Calculated properties

With DFT (r2SCAN), we obtain for Nowotny–Juza lithium zinc nitride a net magnetic moment of 0.00 μB per atom.
Calculations on a neutral vacant Pt site in Pt5Ga3 (Pmma) with DFT (r2SCAN) yield a change of the net moment by a vacancy of 0.00 μB.
With DFT (r2SCAN), we obtain for Ag at an interstitial site in Ba3In2N4 (C2/c) a change of the cell's net moment with one Ag atom added of 0.00 μB.
With DFT (r2SCAN), we obtain for BaTe2O7 (P212121) a formation energy of -1.53 eV per atom.
With DFT (r2SCAN), we obtain for Ag8Ta7PoF48 (Cmmm) (remark: the magnetic order is undecided) a net magnetic moment of 0.02 μB per atom.
Calculations on the (10-14) surface of TmYBi2 (R-3m) (slab: large) with DFT (r2SCAN) yield an adsorption energy of H by r2SCAN of 0.90 eV, an adsorption energy of CO by r2SCAN of -0.77 eV and an adsorption energy of H less that of CO by r2SCAN of 1.67 eV.
With DFT (r2SCAN), we obtain for C at an interstitial site in Er4Rh3Pt9 (Pm-3m) (remark: 4f moments left out) a binding energy of one added C atom of 1.88 eV, a volume that one added C atom takes up of 4.9 Å³ and a change of the cell's net moment with one C atom added of -3.06 μB.
Calculations on Ti5SiSb3 (Pnma) with DFT (r2SCAN) yield a formation energy of -0.61 eV per atom.
Calculations on a (10-14)-oriented LiSbTe2 surface (R-3m) with r²SCAN+rVV10 yield a surface energy of 0.33 J/m².
With r²SCAN+rVV10, we obtain for Cs2AgSbTe4 (Fddd) a density of 5.28 g/cm³ and a cohesive energy of 2.78 eV/atom.
With DFT (r2SCAN), we obtain for a (10-1)-oriented LiTl11Pa4F32 surface (P1) (remark: perhaps lowered by a distortion) a surface energy of 0.15 J/m².
With DFT (r2SCAN), we obtain for Tl2Bi3Te5 (R-3m) a formation energy of -0.27 eV per atom.